Simulation summary

Q: What does r2SCAN-L give for C1 Mo1 N1 Ta1 (P3m1, #156) (6% unlike-species pairs, P3m1 ordering) (remark: doubtful: it includes the strain energy of another functional's geometry)?
A: The ΔE relative to the P3m1 ordered structure (12% unlike pairs) is 11.48 meV atom⁻¹.